Computed values

Within PET-OMat-S (machine-learned potential), Sb₃Al₂N₃P₂ (space group Cm, no. 8) (remark: without LO-TO splitting) is found to have a highest Γ-point phonon frequency of 747 cm-1.
Within LDA, In2Ga2Te3S (space group Cmmm) (remark: doubtful: it includes the strain energy of another functional's geometry) is found to have a total-energy difference E − E(ordered Fmm2) of -1.826 meV atom⁻¹.